Mo₅Si₃ (I4/mcm, #140), Vac_Si | RPBE + transition-state theory with r2SCAN vibrations (remark: the same calculation in r2SCAN missed its lab check on diffusion in compounds) | lg D of the migrating defect in the [001] direction (c axis), D in cm² s⁻¹, 300 °C -9.8
ScSi (Cmcm, #63), Si_Sc-V_Sc pair | RPBE + transition-state theory with r2SCAN vibrations (remark: the same calculation in r2SCAN missed its lab check on diffusion in compounds; its lowest form is 2 × Sc vacancy plus Si interstitial; a lower path may exist) | log10 of the defect diffusion coefficient along the b axis in cm²/s at 300 °C -18.0
Al vacancy on Al/Pt-terminated fluorite PtAl2(110), unreconstructed | PBEsol + transition-state theory with r2SCAN vibrations (remark: the same calculation in r2SCAN missed its lab check on pure metals' adatoms; this ideal face wouldn't be stable in equilibrium) | decimal logarithm of the defect diffusivity in cm²/s for surface migration across [1̄10] at 300 °C -8.3 | common logarithm of the surface mass-transport product δD (cm³/s) across [1̄10] in stoichiometric material at 100 °C -34.8 | common logarithm of the surface mass-transport product δD (cm³/s) across [1̄10] in stoichiometric material at 300 °C -25.9 | common logarithm of the surface mass-transport product δD (cm³/s) across [1̄10] in stoichiometric material at 400 °C -23.4
the Cu adatom on Al-terminated θ-CuAl2(001), ideal cut, lowest-energy termination | r2SCAN + transition-state theory with r2SCAN vibrations (remark: this method missed its lab check on pure metals' adatoms) | common logarithm of the diffusion coefficient of the individual defect in cm²/s at 300 °C -7.3 | log10(δD_s / cm³ s⁻¹) at 100 °C, stoichiometric crystal -25.8 | log10(δD_s / cm³ s⁻¹) at 300 °C, stoichiometric crystal -20.3 | log10(δD_s / cm³ s⁻¹) at 400 °C, stoichiometric crystal -18.8
Pd₂Al₃ (P3̄m1, #164), Alᵢ | PBEsol + transition-state theory with r2SCAN vibrations (remark: the same calculation in r2SCAN missed its lab check on diffusion in compounds) | lg D of the migrating defect in the [001] direction (c axis), D in cm² s⁻¹, 300 °C -6.0
IrSi (Pnma, #62), Irᵢ | r2SCAN + transition-state theory with r2SCAN vibrations (remark: this method missed its lab check on diffusion in compounds; the perfect crystal would probably distort at 0 K; the crystal distorts easily, so it may depend on the cell) | log10 of the defect diffusion coefficient along the b axis in cm²/s at 300 °C -18.7
Ti₅Si₃ (P6₃/mcm, #193), Siᵢ | RPBE + transition-state theory with r2SCAN vibrations (remark: the same calculation in r2SCAN missed its lab check on diffusion in compounds; uses lower magnetic states in which it wasn't relaxed) | lg D of the migrating defect in the [001] direction (c axis), D in cm² s⁻¹, 300 °C -21.0
NbSi2 (P6222), Si vacancy | PBEsol + transition-state theory with r2SCAN vibrations (remark: the same calculation in r2SCAN missed its lab check on diffusion in compounds) | lg D of the migrating defect in the [001] direction (c axis), D in cm² s⁻¹, 300 °C -9.4